Computed values

Q: What does rev-vdW-DF2 give for AlMe adsorbed on bare Cu(111) (coverage 1.14 per nm², intact) (remark: the same calculation in r2SCAN+rVV10 missed its lab check)?
A: The electronic adsorption energy ΔE_ads, exothermic negative is -2.82 eV.

Q: What does BEEF-vdW on rev-vdW-DF2 geometries give for an ordered monolayer of the amine C12H27N (R-NH2 → RNH2*, R = dodecyl) on bare m-ZrO2(-111) surface (2.25 molecules/nm², 1 per cell) (remark: this kind of calculation missed its lab check; such changes were mostly too negative)?
A: The vacuum level shift ΔE_vac on coating, excluding band bending is -1.32 eV.

Task: estimate the r2SCAN ΔSCF result for the nearest metal to an H on metal at an O vacancy holding two H (charge 0) in am-InGaZnO4 (remark: not checked against measurements; a learned potential made the glass; some sites include a lasting rearrangement of the glass).
Answer: XPS binding-energy shift of In 3d from the indium average in the defect-free film (highest value among 8 sites where the probed atom is In) 0.24 eV and In 3d XPS BE shift variability between sites where the probed atom is In (1 SD, n = 8) 0.16 eV

Task: estimate the transition-state theory on rev-vdW-DF2//r2SCAN+rVV10 result for the reaction HfCp(NMe2)3 → C11H22HfN3* + H* (by C-H scission; HfCp(NMe2)3 = (cyclopentadienyl)tris(dimethylamido)hafnium) at a full inhibitor layer of trichloro(propyl)silane (bound by Si(nPr)Cl3 → SiC3H7* + 3 Cl*; 1.3 per nm²), less one molecule per cell, on bare W(110) (1.48 nm² cell, gas at 10 Pa) (remark: not checked against measurements; an unconfirmed saddle; the inhibitors move aside, over an unknown barrier; with estimated vibrations).
Answer: Arrhenius activation energy of the reaction from the adsorbed state at 250 °C 0.26 eV, log10 k_fwd (k_fwd in s⁻¹, adsorbed reactant) at 250 °C 10.5, log10 k_r (reverse reaction, k_r in s⁻¹) at 250 °C 1.2 and decadic logarithm of the reaction probability per incident molecule at 250 °C 0.0